Calculated properties

formula; symmetry; system; functional; remark; result; experimental value
Y2Rh; Fm-3m; -; DFT (PBEsol); -; formation energy per atom -0.52 eV per atom; -
PbSe2; Pa-3; +2.4% biaxial strain in the (111) plane; DFT-LDA; -; volume per atom 29.1 Å³/atom; -
V2TiTa3C6; P3m1; -; r²SCAN+SOC; -; average DOS within approximately ±0.4 eV of the Fermi level 0.389 states/eV per atom; -
Sc2SSe2; Immm; -; MACE-MPA-0 (machine-learned potential); -; formation energy per atom -1.76 eV per atom; -
HfSSe; P3m1; -; rVV10; without LO-TO splitting; maximum zone-center phonon frequency (no LO-TO splitting) 308 1/cm; -
Rh; P63/mmc; -1% biaxial strain in the (0001) plane; HSE06 hybrid DFT; -; calculated energy gap 0.00 eV; unstrained Rh (Fm-3m): band gap = 0 eV (a metal, no gap)
InGaAlAs3; P3m1; -; PET-MAD-S 1.6+D3(BJ) (machine-learned potential); -; "elastic stiffness coefficient c44 30.60 GPa; polycrystalline Poisson's ratio ν (Hill average) 0.270; H_V (empirical estimate) 5.208 GPa; longitudinal sound velocity v_l (polycrystalline) 4.695 km s⁻¹; isotropic aggregate V_S 2.635 km s⁻¹; θ_D^el 301.4 K"; -
VCu2S4; P-42m; (001)-plane biaxial strain: +2.4%; r²SCAN+D3(BJ); -; volume per atom 20.7 Å³/atom; -
Sc3Ir2Ag; Cmmm; -; HSE06 hybrid DFT; -; average DOS within approximately ±0.2 eV of the Fermi level 0.403 states/eV per atom; -
TaVTi4Ga2; I4/mmm; +2% biaxial strain in the (001) plane; DFT-LDA; -; "average DOS within approximately ±0.2 eV of the Fermi level 1.415 states/eV per atom; degree of spin polarisation around E_F -16.66 %; maximum local spin moment 0.702 μB"; -
AlGaNP; R3m; 4 GPa; DFT (PBEsol); without LO-TO splitting; maximum zone-center phonon frequency (no LO-TO splitting) 687 1/cm; -
GaAuMg2Se4; I-42m; 6 GPa; MS1; -; volume per atom 23.2 Å³/atom; -
Au4Rb4Se3S; Imm2; -; r²SCAN50; doubtful: it includes the strain energy of another functional's geometry; mixing energy relative to RbAuS and RbAuSe in the Cmcm structure 1.391 meV/atom; -
Heusler GaCo2Ti; -; (001)-plane biaxial strain: +3%; DFT-LDA; -; "average DOS within approximately ±0.2 eV of the Fermi level 0.823 states/eV per atom; mean Fermi speed 2.453 10⁵ m/s; degree of spin polarisation around E_F -0.66 %; maximum local spin moment 0.138 μB"; -
Ga3TlO4Cl4; Fmm2; -; SCAN+rVV10; -; volume per atom 17.1 Å³/atom; -
FeMnB2; Amm2; (001) biaxial strain, ε_∥ = +4.5%, ε_⊥ = 0; MACE-MPA-0 (machine-learned potential); -; lowest zone-center optical phonon frequency (negative if imaginary) 153.6 1/cm; -
BTe; Fmm2; -; DFT-LDA; without LO-TO splitting; maximum zone-center phonon frequency (no LO-TO splitting) 960 1/cm; -
In2AuPd; Fm-3m; -; DFT-LDA; -; formation energy per atom -0.32 eV per atom; -
Sn2Te5; C2/m; -; WC; -; hole conductivity effective mass (directional harmonic mean) 0.117 m0; -
CaMg2NP; P4/mmm; -; PET-OMAD-S (machine-learned potential); -; lowest zone-center optical phonon frequency (negative if imaginary) -140.3 1/cm; -
Ga3AlO4; P1; -; DFT (PBEsol); -; "⟨ε_∞⟩ 4.333; directionally averaged long-wavelength refractive index 2.082"; -
Al3Pt2; I4/mmm; with the lattice vectors of Ru2Al3; r2SCAN meta-GGA; without LO-TO splitting; maximum zone-center phonon frequency (no LO-TO splitting) 393 1/cm; -
Pb2Sn3Si3; Amm2; -; MACE-MPA-0 (machine-learned potential); without LO-TO splitting; maximum zone-center phonon frequency (no LO-TO splitting) 308 1/cm; -
Mn2As2O7; C2/m; -; HSE06 hybrid DFT; not the ground state; formation energy per atom -1.62 eV per atom; -
GaCo2Ge; Fm-3m; (001) biaxial strain, ε_∥ = +4.5%, ε_⊥ = 0; rev-vdW-DF2; -; magnetic moment 0.31 μB per atom; -
Ga2In2PAs3; R3m; 1 GPa; DFT (PBEsol); -; lowest zone-center optical phonon frequency (negative if imaginary) 36.74 1/cm; -
ScNbSi; P4/nmm; -; r²SCAN+D3(BJ); -; average DOS within approximately ±0.4 eV of the Fermi level 0.723 states/eV per atom; -
Rh3IrAl4; P4/mmm; -; DFT (PBEsol); -; formation energy per atom -1.05 eV per atom; -
AlClBrI; P2_1/m; -; r²SCAN+D3(BJ); doubtful; hole conductivity effective mass (directional harmonic mean) 3.835 m0; -
BNbO4; F-43m; (001)-plane biaxial strain: +2%; r²SCAN+D3(BJ); -; "lowest zone-center optical phonon frequency (negative if imaginary) 36.67 1/cm; ⟨ε_∞⟩ 2.703; directionally averaged long-wavelength refractive index 1.644; birefringence Δn (n_e − n_o) -0.034"; -
Ni2YB2C; I4/mmm; (100)-plane biaxial strain: +1.2%; DFT (PBEsol); -; "EPC constant λ 0.676; electron MFP at room temperature 3.890 nm"; -
Sr3CaCl4Br4; Cm; -; HSE06 hybrid DFT; -; calculated energy gap 6.18 eV; -